{"compound": "tetragonal ordered Sn0.5Ge0.5Te", "space_group": "P4/nmm", "method": "DFT-r2SCAN", "remark": "doubtful: it includes the strain energy of another functional's geometry", "formation energy from the elements [eV per atom]": 0.13}
{"compound": "orthorhombic HfMg4O8Ti", "space_group": "P2221", "system": "+2.4% biaxial strain in the (001) plane", "method": "DFT-PBEsol", "E_strain [meV/atom]": 7.298, "average in-plane normal stress (+ tensile, − compressive) [GPa]": 4.423}
{"compound": "orthorhombic Ag2In2SeTe3", "space_group": "Amm2", "method": "r2SCAN+rVV10", "remark": "doubtful: it includes the strain energy of another functional's geometry", "energy relative to the ordered C2 structure [meV/atom]": 65.92}
{"compound": "orthorhombic HILi2O", "space_group": "Pnma", "method": "DFT-PBE", "remark": "doubtful", "harmonic mean of the directional hole effective masses [m_e]": 2.235}
{"compound": "Ti3CN2", "space_group": "Immm", "method": "GFN1-xTB (tight binding)", "remark": "without LO-TO splitting", "top zone-centre optical mode [cm⁻¹]": 538}
{"compound": "tetragonal germanium(IV) oxide", "method": "DFT (LDA)", "calculated energy gap [eV]": 1.10, "measured": "band gap = 4.6 eV (rutile)"}
{"compound": "orthorhombic ordered W0.75Mo0.25Se2", "space_group": "Pmm2", "system": "+4.5% biaxial strain in the (010) plane", "method": "GLLB-SC", "calculated Eg (direct) [eV]": 1.183}
{"compound": "1T-PtSe2", "space_group": "P-3m1", "system": "+2% uniaxial strain along [0001], other dimensions held", "method": "PBE+D3(BJ)", "N(E) within ~0.2 eV of EF [states/eV per atom]": 0.237, "average electron speed at the Fermi level [10⁵ m/s]": 4.484, "E_strain [meV/atom]": 1.262, "uniaxial stress (tension positive) [GPa]": 1.069}
{"compound": "rhombohedral ordered ZnSe0.5Te0.5", "space_group": "R3m", "method": "DFT-PBE", "a-axis lattice constant [Å]": 4.220, "c-axis length [Å]": 20.65, "ρ_calc [g cm⁻³]": 5.277, "average nearest-neighbor distance [Å]": 2.534, "minimum distance from Te to its nearest neighbors [Å]": 2.625, "distance from Te to its farthest first-shell neighbor [Å]": 2.671}
{"compound": "AlBNAs", "space_group": "Pmm2", "method": "revTPSS", "remark": "doubtful: it includes the strain energy of another functional's geometry", "formation energy from the elements [eV per atom]": -0.22}
{"compound": "Sn3CdS4", "space_group": "C2/m", "method": "HSE06@PBE", "calculated energy gap [eV]": 0.57}
{"compound": "TaNbO5", "space_group": "Pmm2", "method": "DFT-PBE", "formation energy from the elements [eV per atom]": -2.74}
{"compound": "C40 tantalum disilicide", "space_group": "P6422", "system": "-0.75% biaxial strain in the (11-20) plane", "method": "DFT-PBEsol", "N(E) within ~0.2 eV of EF [states/eV per atom]": 0.331, "E_strain [meV/atom]": 2.510, "average in-plane normal stress (+ tensile, − compressive) [GPa]": -3.803}
{"compound": "rhombohedral AlGaIn5N7", "space_group": "R3m", "method": "DFT-PBE", "calculated energy gap [eV]": 0.00}
{"compound": "Al5GaN6", "space_group": "P31m", "system": "-4.5% uniaxial strain along [0001]", "method": "PET-OMat-S (machine-learned potential)", "volume per atom [A^3/atom]": 10.5}
{"compound": "hexagonal La4MgOS6", "space_group": "P63mc", "system": "+3% uniaxial strain along [0001], other dimensions held", "method": "PBE0", "calculated energy gap [eV]": 4.55}